Computed values

* Hg2SeTe (Pmmn): PBEsol volume 25 Å^3/atom
* Ge1 O4 Pt1 (#109): r2SCAN+rVV10 hole effective mass (harmonic mean over directions) 1.816 mₑ
* TiAuZnAl (Pmmm), on the lattice of TiAuZnGa: PET-OMAD-S (machine-learned potential) lowest ω_opt(Γ) (< 0 if imaginary) 84.28 cm^-1
* Bi2 O7 Si2 (#12): MACE-MPA-0 (machine-learned potential) volume 14 Å^3/atom